Simulation summary

With RPBE on rescaled r2SCAN geometries, we obtain for S bound to a monovacancy in Al (aluminium) (Fm3̄m, no. 225) (equilibrated vacancies, P_S₂ = 1 bar, provided no compound phase forms) (remark: not checked against measurements) a log₁₀ c_eq (dissolved S atoms per host atom, T = 100 °C) of -6.9, a log₁₀ c_eq (dissolved S atoms per host atom, T = 400 °C) of -5.2 and a log₁₀ c_eq (dissolved S atoms per host atom, T = 800 °C) of -4.4.
With DFT-r2SCAN, we obtain for the Si_O defect in IrO₂ (iridium(IV) oxide) (P4₂/mnm, no. 136) a Bader charge on Si of 2.66 e, a local magnetic moment on Si of 0 Bohr magnetons, a relaxation volume of 8.2 Å³ and a d_min(Si-O) of 1.73 Å.
Calculations on oxalic-acid-induced cleavage of the Zn-O bond in the Zn(OH)(H₂O)₂-OZn(OH)(H₂O)₂ cluster model of an In, Ga, Zn or Sn oxide (e.g. IGZO or ITO), in aqueous solution (3 additional explicit H₂O, etchant at 1 mol L⁻¹, path starting with binding of the new group at the metal center) with ωB97M-V/C-PCM//B3LYP-D4 (remark: this method missed its lab check; includes the metal's uptake of water; the metal may hold too few waters; forms with a further bridge, which can be much lower, were left out) yield a G_rel of the reactant complex (RC) at 25 °C, with the infinitely separated reactants set to zero of -79.8 kJ mol⁻¹, a ΔG‡(TS1) vs. separated reactants (Zn–O formation, 25 °C) of -80.2 kJ mol⁻¹, a free-energy difference at 25 °C (first intermediate, with the bond intact and a non-water entering group attached to the metal, minus separated reactants) of -97.2 kJ mol⁻¹ and a ΔG of the second intermediate vs. separated reactants (bond intact, new ligand other than H2O on the metal, 25 °C) of -118.8 kJ mol⁻¹.
With DFT-r2SCAN, we obtain for the Ta_In defect in ordered In₀.₅Al₀.₅P (P4̄m2, no. 115) a QTAIM charge of the Ta atom with the defect in the +2 charge state of 1.75 e, a QTAIM charge of the Ta atom with the defect in the +1 charge state of 1.60 e and a QTAIM charge of the Ta atom with the defect in the 0 charge state of 1.42 e.
With r2SCAN+rVV10, we obtain for the band of the skeletal bend at C bonded to three C and Ru (mixed with the skeletal bend at Ru bonded to five C and two O; the 4th highest in wavenumber of 4 such; one mode per cell) at the reacting site after the step O-H* + Ru(EtCp)(dmpd) → O-Ru(dmpd)* + EtCpH (dmpd = 2,4-dimethylpentadienyl) on α-cristobalite SiO₂(101) with a single-silanol density of 4.9 nm⁻² (slab model with a cell area of 1.6 nm²) (remark: not checked against measurements; the product may have lower forms) an IR band intensity per simulation cell (electric field along the surface normal) of 0.0 km/mol.
With PBEsol on r2SCAN+rVV10 geometries, we obtain for the anatase polymorph of TiO₂ with 2 In and 1 W incorporated substitutionally at Ti sites for every 16 formula units (most stable arrangement identified, C2 cell fully relaxed at 0 GPa, ideal anatase axis convention with a ≤ b) (remark: not checked against measurements) an average Born effective charge of Ti along the a axis of 6.36 e, a ⟨Z*_bb⟩ of Ti of 6.36 e, a mean cc component of the Born effective charge tensor of Ti of 5.37 e, an average Born effective charge of In along the a axis of 3.92 e, a ⟨Z*_bb⟩ of In of 3.92 e and a mean cc component of the Born effective charge tensor of In of 3.92 e.
Calculations on tetragonal SrTiO₃(001) with SrO termination, initially bare, after exchange of 2.5 O/nm², each for 2 Cl (in-plane supercell area: 1.21 nm2) with r2SCAN+rVV10 (remark: a rebuilt layer, which a real surface needn't reach) yield a mean Bader charge of added Cl bonded to 4 Sr and 1 Ti of -0.82 e, a Cl–Ti bond length averaged over added Cl with 4 Sr and 1 Ti neighbours of 2.883 Å and an average Cl–Sr bond distance of added Cl atoms bonded to 4 Sr and 1 Ti of 3.089 Å.
With HISS, we obtain for an O vacancy near the interface of amorphous La2O3 on amorphous HfO2 (1.3 Å into the amorphous HfO2 from interface 1, at a site bonded to 3 Hf + 1 La) (remark: one site in one model; a metastable level in HSE06; the glass itself may hold the carrier; not converged with the cell's size; the same calculation in HSE06 missed its lab check) a thermodynamic transition level ε(-1/-2) relative to the valence band maximum of amorphous La₂O₃ of 4.80 eV.